Simulation summary

PET-OMAD-S (machine-learned potential) predicts that Zr$_2$MoCu [Fm$\bar{3}$m] has a formation energy from the elements of -0.1 eV per atom.
PBEsol predicts that Ta$_2$TiCN$_2$ [Ama2] has a formation energy from the elements of -1.0 eV per atom.
PBEsol predicts that Cu$_4$In [I4/m] has a formation energy from the elements of 0.0 eV per atom.
r²SCAN+D3(BJ) gives Lu3BiO4Br4 [I4mm] a formation energy from the elements of -2.8 eV per atom.
vdW-DF-cx predicts that HfTi3Zn2 [P4mm] (remark: doubtful: it includes the strain energy of another functional's geometry) has a formation energy from the elements of -0.2 eV per atom.
r2SCAN predicts that AgCuIn$_2$ [Amm2] has a formation energy from the elements of 0.0 eV per atom.
rMS-RPBEl gives TaNi$_2$Sn [Fm$\bar{3}$m] a formation energy from the elements of -0.2 eV per atom.
PBEsol predicts that CaScZn$_4$ [Pmmm] has a formation energy from the elements of -0.3 eV per atom.
HSE06 gives Ba$_5$Te$_3$SSe [Cm] a formation energy from the elements of -2.1 eV per atom.
PET-OMat-S (machine-learned potential) predicts that Y$_2$Zr$_2$GeSi [P4mm] has a formation energy from the elements of -0.7 eV per atom.
r2SCAN gives In$_4$GaAsSb$_4$ [Imm2] a formation energy from the elements of -0.3 eV per atom.
PBEsol predicts that TiNbCu$_2$Si$_4$ [P4mm] has a formation energy from the elements of -0.5 eV per atom.
HSE06 predicts that Mo$_2$IrRh [Cmmm] has a formation energy from the elements of -0.3 eV per atom.
TM predicts that TiBiSe$_2$ [P$\bar{6}$m2] has a formation energy from the elements of -0.8 eV per atom.
SCAN+rVV10 predicts that YRuPdSi$_2$ [I$\bar{4}$m2] (remark: doubtful: it includes the strain energy of another functional's geometry) has a formation energy from the elements of -1.0 eV per atom.
HSE06 gives CdZn3Se2STe [Cm] a formation energy from the elements of -0.8 eV per atom.